Calculated properties

r2SCAN gives CoCuSCl (#24) a magnetic moment of 0.00 μB per atom.
r2SCAN gives Ti2Ni3Be (P63/mmc) a magnetic moment of 0.27 μB per atom.